monoclinic IGZO in P2/m, #10, magnesium–zinc defect pair (Mg(Zn)–Zn(Ga)), ordered-cation model, N↑ − N↓ equivalent to 1 μB at q = 0 and 0 μB at q = -1 by r²SCAN (remark: this method missed its lab check) → (0/-) defect level above the top of the valence band 0.19 eV, (0/-) defect level below the bottom of the conduction band 1.60 eV
GaSb in F-43m, in shear on (111) along [11-2], other stresses relaxed by HSE06 on r²SCAN geometries (remark: the same calculation in r2SCAN missed its lab check; a rough estimate, from a coarse k-mesh) → theoretical shear strength estimated at the r2SCAN peak-stress strain 4.42 GPa
hexagonal ruthenium in P63/mmc, #194, B-O pair (interstitial B and interstitial O), 96-atom host supercell by RPBE on rescaled r²SCAN geometries (remark: not checked against measurements; may not be converged with the cell's size; only an order of magnitude, with no vibrational entropy) → common logarithm of the equilibrium pair formation constant at 100 °C (pairs over the product of unbound solutes, each normalised per host atom, at infinite dilution) 1.7, common logarithm of the equilibrium pair formation constant at 400 °C (pairs over the product of unbound solutes, each normalised per host atom, at infinite dilution) 1.4
Mo(110) with half a monolayer of O adsorbed at three-fold hollows in a (2×1) pattern, C atom (in C12H27HfO3; bonded to 3 H and C; one of 9 alike) of reacted Hf(OtBu)4 (split into C12H27HfO3 (on O) and C4H9O (on Mo)), coverage 0.55 × 10¹⁴ cm⁻² by r²SCAN on r²SCAN+rVV10 geometries (remark: other products may be lower) → ground-state QTAIM charge of C 0.06 e, QTAIM charge of C in the presence of the core hole, including the hole's charge -1.10 e, extra electrons in the adsorbate's Bader volumes with the core hole relative to the ground state (overestimate of charge transfer) 0.28, max–min spread in initial-state C 1s chemical shifts among like atoms 0.55 eV
amorphous mixed oxide of indium, gallium and zinc in the atomic proportions 4:1:1, In atom (bonded to 5 O; 3.04 Å from the defect) at an O vacancy (charge +2; the missing O was bonded to 2 In and 1 Ga; nearest metals Ga at 2.2 Å, In at 2.3 Å, In at 2.4 Å, Zn at 3.0 Å and In at 3.0 Å) by r²SCAN (remark: not checked against measurements; a learned potential made the glass; includes a lasting rearrangement of the glass; without the cell's charged background, about 0.2 eV higher per unit of positive charge; with the core hole its sign may differ) → initial-state In 1s binding energy relative to the average for indium in the defect-free film 0.21 eV, In 1s BE shift (initial state only, same atom, defective minus pristine) -0.04 eV
cubic diamond (carbon), substitutional hafnium, charge -1, spin 1/2, about D2d symmetry, nucleus: C with 3 C at 1.49 Å and 1 Hf at 1.92 Å, 1.92 Å from the atom with the most spin, mean of 4 alike by HSE → ¹³C hyperfine A-tensor eigenvalue closest to zero -9.07 MHz, principal ¹³C hyperfine coupling constant of intermediate magnitude -9.47 MHz, ¹³C hyperfine tensor eigenvalue with the largest absolute value -10.7 MHz, core-polarization contribution to the ¹³C isotropic hyperfine coupling constant 1.88 MHz
rutile tin dioxide, nitrogen–nitrogen defect pair (N(O)–N(O)), charge -1, spin 1/2, about Cs symmetry, nucleus: N with 3 Sn at 2.01 to 2.02 Å, part of the defect, 3.32 Å from the atom with the most spin by r²SCAN on HSE06 geometries (remark: in a test radical the isotropic part was over 25% off the all-electron value) → ¹⁴N Fermi contact hyperfine constant 6.26 MHz, ¹⁴N anisotropic hyperfine constant b (A∥ = a + 2b) 4.46 MHz
amorphous In-Ga-Zn oxide (In:Ga:Zn = 2:3:1), O atom (neighbours Ga at 1.96 Å (which has 5 O), Zn at 2.06 Å (5 O), In at 2.11 Å (5 O), In at 2.32 Å (5 O); 2.42 Å from the defect) at an O vacancy (charge +2; the missing O was bonded to 2 In, 1 Ga and 1 Zn; nearest metals In at 2.1 Å, Ga at 2.2 Å, In at 2.3 Å, Zn at 2.6 Å and In at 3.2 Å) by LAK on r²SCAN geometries (remark: such values missed their lab check; a learned potential made the glass; the sign means little, as η is near 1) → oxygen-17 quadrupolar coupling C_Q 2.16 MHz, η (EFG) 0.74
HF2⁻-induced splitting of the Hf–N bond in the oxidized hafnium nitride surface model HfF3-NHHf(OH)3 under aqueous conditions, 3 added explicit waters, c(etchant) = 1 mol/L, via initial addition of the new group to the metal by ωB97M-V/C-PCM//B3LYP-D4 (remark: this method missed its lab check; includes the metal's uptake of water; the metal may hold too few waters; forms with a further bridge, which can be much lower, were left out) → Gibbs energy ΔG of the post-reactive complex relative to the reactants at infinite separation (25 °C) -397.9 kJ mol⁻¹
the aqueous cleavage of the Si-H bond of SiH(CH3)2-H (a cluster model of hydrogen-rich SiC or SiCO) by HF2⁻, 3 further explicit waters, etchant at 1 mol/L, direct path with no adduct by PBE0-D3(BJ)/SMD//B3LYP-D4 (remark: this method missed its lab check; the change with temperature is unreliable) → log10 of the reaction rate per bond in 1/s from the Eyring equation at 80 °C with 1 M etchant -1.1
wurtzite AlN in P63mc, Si on Al's site next to a vacancy of Al, charge +1, spin 3/2, about C1 symmetry, nucleus: Al with 4 N at 1.87 to 1.89 Å, 1.87 Å from the atom with the most spin by r²SCAN on HSE06 geometries (remark: the ground state is unsure; the sign means little, as η is near 1) → ²⁷Al quadrupolar coupling constant -2.71 MHz
cubic scandia in Ia-3, #206, aluminum–zirconium defect pair (Al(Sc)–Zr(Sc)), q = -1, point group C1 by RPBE at r²SCAN's lattice → ⟨d(Al–O)⟩ (defect Al, 3 neighbors, 80-site cell, 1 k-point) 1.933 Å
Si(110), with one H on each top Si atom, etch step (*Si)(*SiH)2SiH + Br2(g) → (*SiH)2SiHBr + *SiBr (Br2 breaking the Si-Si back bond), 1.25 nm² cell by r²SCAN+rVV10 → r(Si–Br) of the shorter new bond in the product 2.27 Å, equilibrium length of the longer new Si-Br bond in the product 2.27 Å
gas-phase ion-pair formation e⁻ + BMe2(NiPr2) → BMe(NiPr2)⁺ + CH3⁻ + e⁻ by B2GP-PLYP-D3(BJ)//ωB97X-D3(BJ) (remark: not checked against measurements) → 0 K thermochemical limit for the reaction 9.32 eV
reaction Pt(CH3)2(CO)2* → Pt(CH2)(CH3)(CO)2* + H* on Si-terminated PtSi(011) (axes b < a < c) precovered with 5.7 Cl per nm², A = 1.58 nm² by harmonic transition-state theory on RPBE//rev-vdW-DF2 (remark: the surface itself rearranges; may be too fast, as any rise to the separated fragments isn't counted; the reactant is unbound in this method, so this means little) → base-10 logarithm of the forward reaction rate constant in s⁻¹ at 200 °C -14.3, base-10 logarithm of the forward reaction rate constant in s⁻¹ at 300 °C -9.8, base-10 logarithm of the forward reaction rate constant in s⁻¹ at 400 °C -6.7
monoclinic ZrO2(-111), hydroxylated with 2.3 nm⁻² terminal OH, 2.3 nm⁻² bridging OH and 2.3 nm⁻² H2O, reaction O-H* + ZrCp(NMe2)3 → O-Zr(C5H5)(NMe2)2* + HNMe2 (first ligand exchange), surface supercell of 1.33 nm² by HSE06-D3(BJ)//r²SCAN+rVV10 (remark: r2SCAN+rVV10 missed its lab check on barriers; a lower path may exist; includes a rearrangement after desorption) → max(E_j − E_i) over all states i and later states j of the reaction path, including the desorbed state 0.20 eV